Simulation summary

With GGA-PBEsol, we obtain for F substituting for O (site 1 of 2) in YSi2NbO8 in I-4 (1 in 16) (remark: doubtful) a total spin magnetic moment of the cell of 1 μ_B.
Calculations on a Ge dopant on an Al site ($\mathrm{Ge_{Al}}$) in ordered Sc$_{0.25}$Ga$_{0.5}$Al$_{0.25}$N in P$\bar{4}$2m (1 in 4) with GGA-PBE (remark: doubtful) yield a total spin magnetic moment of the cell of 0.318 μ_B and a maximum spin magnetic moment on a single atom of 0.008 μ_B.
With PBE+D3(BJ), we obtain for a neutral Se-on-Mo antisite (site 2 of 2) in WMo3Se8 in P-6m2 (36-atom cell) (remark: doubtful) a total spin magnetic moment of the cell of 0.399 μ_B and a maximum spin magnetic moment on a single atom of 0.142 μ_B.
With r2SCAN+rVV10, we obtain for Bi substituting for Te (site 1 of 2) in W4S3Se3Te2 in P3m1 (1 in 6) (remark: doubtful: the moment doesn't fit the electron count, so bands are partly filled on this k-mesh) a total spin magnetic moment of the cell of 0.586 μ_B and a maximum spin magnetic moment on a single atom of 0.121 μ_B.
With GGA-PBEsol, we obtain for a Ga dopant on a Mn site ($\mathrm{Ga_{Mn}}$) in CsRbMnF$_{6}$ in F$\bar{4}$3m (1 in 4) a total spin magnetic moment of the cell of 8.001 μ_B and a maximum spin magnetic moment on a single atom of 2.431 μ_B.
Calculations on Bi substituting for Mg (site 1 of 2) in Mg3H4O5 in P-3m1 (1 in 12) with r2SCAN+D3(BJ) yield a total spin magnetic moment of the cell of 1 μ_B and a maximum spin magnetic moment on a single atom of 0.329 μ_B.
Calculations on a neutral Ir vacancy (site 2 of 2) in a sheet of BiIr2NbS8 (36-atom cell) with GGA-PBEsol yield a total spin magnetic moment of the cell of 0.997 μ_B and a maximum spin magnetic moment on a single atom of 0.090 μ_B.
With GGA-PBEsol, we obtain for a neutral Ni-site vacancy ($\mathrm{V_{Ni}}$) in gaspéite (NiCO$_{3}$) (40-atom cell) a total spin magnetic moment of the cell of 0.003 μ_B and a maximum spin magnetic moment on a single atom of 1.535 μ_B.
Calculations on a Sb dopant on a Zn site ($\mathrm{Sb_{Zn}}$) (site 2 of 5) in ordered ZnS$_{0.2}$Te$_{0.8}$ in R3m (1 in 20) with BLYP+D3 yield a total spin magnetic moment of the cell of 0.985 μ_B and a maximum spin magnetic moment on a single atom of 0.518 μ_B.
Calculations on a neutral Se-site vacancy ($\mathrm{V_{Se}}$) (site 2 of 4) in Sn$_{3}$PtSe$_{8}$ in P$\bar{3}$m1 (36-atom cell) with LDA (remark: doubtful) yield a total spin magnetic moment of the cell of 0.021 μ_B.
With GGA-PBEsol, we obtain for a neutral Cl-site vacancy ($\mathrm{V_{Cl}}$) (5-fold site) in Li$_{6}$MgCl$_{8}$ Suzuki phase (30-atom cell) a total spin magnetic moment of the cell of 1 μ_B and a maximum spin magnetic moment on a single atom of 0.058 μ_B.
Calculations on Sn substituting for Bi (site 3 of 3) in Bi3SbSe2Te4 in Cm (1 in 9) with LDA (remark: doubtful) yield a total spin magnetic moment of the cell of 0.000 μ_B and a maximum spin magnetic moment on a single atom of 0.000 μ_B.
With GGA-PBEsol, we obtain for F substituting for O in ZrO2 in Ccce (under -3.6% of biaxial strain in the (110) plane, 1 in 16) (remark: doubtful: the moment doesn't fit the electron count, so bands are partly filled on this k-mesh) a total spin magnetic moment of the cell of 0.531 μ_B and a maximum spin magnetic moment on a single atom of 0.072 μ_B.
With GGA-PBEsol, we obtain for a neutral Mg-site vacancy ($\mathrm{V_{Mg}}$) (site 1 of 3) in ordered Mg$_{0.5}$Cd$_{0.5}$S$_{0.5}$Se$_{0.5}$ in Pmm2 (24-atom cell) (remark: doubtful: the moment doesn't fit the electron count, so bands are partly filled on this k-mesh) a total spin magnetic moment of the cell of 0.762 μ_B and a maximum spin magnetic moment on a single atom of 0.114 μ_B.
With LDA, we obtain for a neutral Te antisite on the As site ($\mathrm{Te_{As}}$) in a sheet of As$_{2}$Te$_{3}$ (30-atom cell) a total spin magnetic moment of the cell of 1 μ_B and a maximum spin magnetic moment on a single atom of 0.512 μ_B.
With rVV10, we obtain for a neutral Mo antisite on the Se site ($\mathrm{Mo_{Se}}$) (next to 2 Mo and 1 W) in ordered W$_{0.5}$Mo$_{0.5}$Se$_{2}$ in Pmma (24-atom cell) a total spin magnetic moment of the cell of 2 μ_B and a maximum spin magnetic moment on a single atom of 1.390 μ_B.
Calculations on As substituting for S (site 1 of 2) in InPS4 in C2 (under +0.75% of biaxial strain in the (100) plane, 12.5% As) with GGA-PBEsol yield a total spin magnetic moment of the cell of 1 μ_B and a maximum spin magnetic moment on a single atom of 0.272 μ_B.
Calculations on a neutral Nb vacancy in KNbO3 in Pm (30-atom cell) with GGA-PBE (remark: doubtful) yield a total spin magnetic moment of the cell of 1 μ_B.
With GGA-PBEsol, we obtain for a neutral O vacancy (site 4 of 4) in PbCaTi2O6 in Pmm2 (30-atom cell) (remark: doubtful) a total spin magnetic moment of the cell of 0.256 μ_B and a maximum spin magnetic moment on a single atom of 0.050 μ_B.
Calculations on a B dopant on a Ge site ($\mathrm{B_{Ge}}$) in Ge$_{2}$As$_{2}$Te$_{5}$ in P$\bar{3}$m1 (1 in 8) with HSE (remark: doubtful) yield a total spin magnetic moment of the cell of 0.500 μ_B and a maximum spin magnetic moment on a single atom of 0.111 μ_B.
Calculations on Cu substituting for Cd in Cd2HgF6 in P-3m1 (1 in 8) with GGA-PBEsol yield a total spin magnetic moment of the cell of 1 μ_B and a maximum spin magnetic moment on a single atom of 0.715 μ_B.
Calculations on a neutral Mn antisite on the Mo site ($\mathrm{Mn_{Mo}}$) in MnMoO$_{4}$ in P2/c (24-atom cell) with LDA (remark: not the ground state) yield a total spin magnetic moment of the cell of 11.02 μ_B and a maximum spin magnetic moment on a single atom of 2.101 μ_B.
With GGA-PBE, we obtain for Zn substituting for Ga (site 2 of 2) in GaAl2N3 in Cm (1 in 6) (remark: doubtful: the moment doesn't fit the electron count, so bands are partly filled on this k-mesh) a total spin magnetic moment of the cell of 0.870 μ_B and a maximum spin magnetic moment on a single atom of 0.118 μ_B.
With GGA-PBEsol, we obtain for Ag substituting for Cd (3-fold site) in KCd4P3 in R-3m (under -3% of biaxial strain in the (0001) plane, 25% Ag) (remark: doubtful) a total spin magnetic moment of the cell of 0.260 μ_B and a maximum spin magnetic moment on a single atom of 0.066 μ_B.